OFR2 predicts that Cr₆CuPt (space group #200) (1/1 SL) has a density of states within about 0.4 eV of the Fermi level of 1.230 states/eV per atom. BEEF-vdW gives V₄AlInC₂ (space group #164) (2/2 SL) a density of states within about 0.4 eV of the Fermi level of 0.652 states/eV per atom.